We ran HSE06 on NaBi4Mg2O4F9 (C2/c) and found that its cell volume per atom is 13.6 Å3/atom.

When the HfNi3O14Y4 (0001) surface (R-3m) (no spin) is calculated with r²SCAN+U (remark: may be polar), the surface energy is 1.35 J/m2.